wz-CdSe (P6_3mc) with 1.39% Al substitution on the Cd sublattice, 2.4×10²⁰ cm⁻³, ordered doping with neutral centers, lattice parameters constrained to undoped r2SCAN+rVV10 values, excluding spin-orbit coupling by r2SCAN meta-GGA (remark: the same calculation in HSE06 missed its lab check) => calculated band gap change of the undoped host at the same electron concentration in a jellium background -0.007 eV, shift of the absorption edge to higher energy in the dopant-free host with the same number of extra electrons in jellium 0.900 eV, optical effective mass m*_opt of the dopant-free host with as many extra electrons and a uniform neutralizing background 0.260 m_e, unscreened ħω_p (undoped host, same electron count, jellium background) 1.14 eV
zinc-blende cadmium(II) telluride, Te monovacancy paired with interstitial H, charge -1, C2v symmetry, local vibrational mode: the 2nd highest of 3, a bend or wag of H across its bonds to Cd and Cd by r2SCAN meta-GGA (remark: the cell may be too small) => change in harmonic wavenumber upon deuteration at the defect's H site -166.3 cm^-1, ratio of harmonic wavenumbers before and after replacing the H atom in the defect with deuterium 1.409
a shorted capacitor of wurtzite Al0.67Sc0.33N (0001) between Ti-ended TiN(111) electrodes, 8 cation planes thick, ordered alloy with zigzag chains of the rarer cation, rock-salt TiN strained to fit the film, abrupt single-domain model, with Hf in place of all the outermost cations at its top interface, polarized away from the top interface by TASK on r²SCAN+rVV10 geometries (remark: not checked against measurements; the electrode is strained by up to 5.6%) => shift in the top-electrode electron injection barrier, referenced to the stoichiometric interface 0.12 eV
Ga2O3 in the amorphous phase, Ga atom (bonded to 5 O; 3.24 Å from the defect) at an O vacancy with one H 2.4 Å away (charge -1; as H on metal; the missing O was bonded to 4 Ga; the metals nearest to the vacant site are Ga at 1.2 Å, Ga at 1.5 Å, Ga at 3.2 Å, Ga at 3.4 Å and Ga at 3.4 Å) by LAK on r²SCAN geometries (remark: such values missed their lab check; a learned potential made the glass; metals trap two of the electrons) => C_Q(⁷¹Ga) 18.9 MHz
second transition state in the aqueous cleavage of the Ge-O bond of Ge(OH)3-OSiH3 (a cluster model of SiGe's oxide) by water, 6 further explicit waters, in pure water, associative path; at this point: H transfer by ωB97M-V/SMD//B3LYP-D4 => Wiberg index of the scissile Ge–O bond to the leaving group 0.56, IAO charge on the central Ge atom 1.73 e, charge of the departing O atom in the intrinsic atomic orbital basis -0.99 e
α-quartz SiO2(10-10) with 7.6 × 10¹⁴ vicinal silanols cm⁻², etch step (*O)SiF3 + HF(g) → *OH + SiF4(g) (HF breaking the last Si-O back bond; once the site has reacted with 2 HF), 1.31 nm² slab model by r²SCAN+rVV10 => slab HOMO energy vs. vacuum before the reaction step -8.33 eV, lowest unoccupied orbital energy of the initial slab on the absolute vacuum scale -2.16 eV, vacuum-aligned highest occupied level of the product slab, free of gaseous products -8.50 eV, slab LUMO energy vs. vacuum after reaction, with any gas-phase product removed -2.14 eV
4H-carborundum, Si-site Be paired with interstitial H, 4H polytype, charge 0, spin 1/2, on the quasi-cubic site of Si, about C1 symmetry, nucleus: C with 4 Si at 1.89 to 1.92 Å, 3.03 Å from the atom with the most spin by PBEsol on HSE06 geometries => A_iso(¹³C) 3.95 MHz, b(¹³C) (where A∥ = a + 2b) 6.00 MHz, Voronoi atomic spin population ρ 0.055 electrons
α-aluminum(III) oxide in R-3c, no. 167, Al-site La paired with Al-site Zn, charge 0, spin 1/2, about C1 symmetry, nucleus: O with 2 Al at 1.87 to 1.91 Å, 1 Zn at 2.06 Å, 1 O at 2.14 Å and 1 La at 2.19 Å, 2.14 Å from the atom with the most spin by r²SCAN on HSE06 geometries => ¹⁷O quadrupole coupling constant -4.98 MHz, Voronoi atomic spin population ρ 0.337 electrons